Computed values

Within r2SCAN meta-GGA, TbCr2Si2C (P4/mmm) is found to have a rigidity modulus of 107 GPa and an E-modulus of 261 GPa.

Within r2SCAN meta-GGA, ScSe3 (Cmcm, No. 63) is found to have a rigidity modulus of 23 GPa and an E-modulus of 60 GPa.